{"formula": "VRh4Zn2Sn", "sg": "P4/mmm", "xc": "r2SCAN meta-GGA", "states at the Fermi level per eV per atom of its element (V 3d)": 0.75, "states at the Fermi level per eV per atom of its element (Rh 4d)": 0.26, "states at the Fermi level per eV per atom of its element (Zn 3d)": 0.004, "states at the Fermi level per eV per atom of its element (Sn 5s)": 0.011, "states at the Fermi level per eV per atom of its element (Sn 5p)": 0.092}